According to BEEF-vdW, Co substituting for Cu (8-fold site) in CuFeSb (space group R3m) (1 in 8) has an average DOS within approximately ±0.4 eV of the Fermi level of 0.626 states/eV per atom, a near-EF spin polarization of -16.23 % and a maximum atom-resolved spin moment of 2.626 μB.
At the DFT-LDA level, a (110)-oriented ScZrRuCo surface (space group F-43m) (11.2 Å film) shows a work function φ of 4.2 eV.